First-principles data

Calculations on hexagonal Mo1 S2 Te2 W1 (P-6m2) (uniaxially strained by +1% along [0001]) with PBE+D3(BJ) yield a lattice constant a of 3.314 Å, a lattice constant c of 13.00 Å, a density of 8.047 g/cm³, a mean distance to the nearest neighbour of 2.572 Å, a shortest distance from W to its first shell of neighbours of 2.704 Å and a longest distance from W to its first shell of neighbours of 2.704 Å.

With PBE, we obtain for Ni (Fm-3m) a density of 8.941 g/cm³, a mean distance to the nearest neighbour of 2.489 Å, a lattice constant a of 3.520 Å and a mean distance from the Ni site to its 12 nearest neighbours of 2.489 Å. Measurements on it find a density of 8.85 g/cm³ (99.5% pure) and a = 3.518 Å (fcc).

With PET-OMat-S (machine-learned potential), we obtain for cubic Li3 Nb1 S4 (P-43m) (remark: without LO-TO splitting) a highest zone-center phonon frequency of 470 cm⁻¹.

Calculations on CO2 (P3221) (at 7.5 GPa) with GLLB-SC yield a hole mass (harmonic mean over directions) of 1.731 m_e.